DFT results

Within B3LYP-D4/C-PCM, the second transition state in the aqueous cleavage of the Ge-Ge bond of Ge(GeH3)2(OH)-GeH3 (a cluster model of germanium) by HF2⁻ with NH4⁺ (3 further explicit waters, etchant at 1 mol/L, its parts already together, direct path with no adduct; at this point: 2 H transfers) is found to have a length of the Ge–Ge bond to the leaving group of 4.207 angstrom and an imaginary frequency magnitude of 488 cm⁻¹. Within B3LYP-D4/C-PCM, the first transition state in the aqueous cleavage of the Ge-Ge bond of GeH3-GeH3 (a cluster model of germanium) by NH2O⁻ (3 further explicit waters, etchant at 1 mol/L, direct path with no adduct; at this point: Ge-O forms and Ge-Ge breaks) (remark: the vibrations don't confirm a saddle) is found to have a length of the Ge–Ge bond to the leaving group of 3.489 angstrom, an imaginary frequency magnitude of 28 cm⁻¹, an internuclear distance of the nascent Ge–O bond of 1.876 angstrom and a ∠(forming bond, bond to LG) of 155 deg.